We ran ωB97X-D3(BJ) on gaseous SbH(N(CH3)2)2 and found that its permanent electric dipole moment (μ) is 0.92 D.

When gaseous Sc(CH3)3 is calculated with ωB97X-D3(BJ), the permanent electric dipole moment (μ) is 0.57 D.

We ran ωB97X-D3(BJ) on gaseous RhHBrCl(CO) and found that its permanent electric dipole moment (μ) is 1.06 D.

When gaseous GeCl3SCH3 is calculated with ωB97X-D3(BJ), the permanent electric dipole moment (μ) is 2.40 D.

When gaseous NiC10F12H2O4, the monomer of Ni3(hfac)6 (from the crystal with space group P21/c, 4 formula units per primitive cell, an ordered model of a disordered crystal) is calculated with rev-vdW-DF2, the net dipole moment is 0.01 D.

When gaseous Fe(C14H14O) (C14H14O has SMILES CC(CC([O-])=C1C=CC=C1)c1cc[cH-]c1) (from the crystal with space group P212121, 4 formula units per primitive cell) is calculated with rev-vdW-DF2, the net dipole moment is 3.69 D, the harmonic wavenumber of the lowest-frequency vibrational mode is 48 cm^-1 and the d_avg(Fe–C) is 2.032 Å.

We ran ωB97X-D3(BJ) on gaseous Mo(NH2NH)Cp(CO)3 and found that its permanent electric dipole moment (μ) is 1.90 D.

When gaseous NbPhF4 (name: tetrafluoro(phenyl)niobium) is calculated with ωB97M-V without VV10//ωB97X-D3(BJ), the magnitude of the dipole moment is 2.99 D.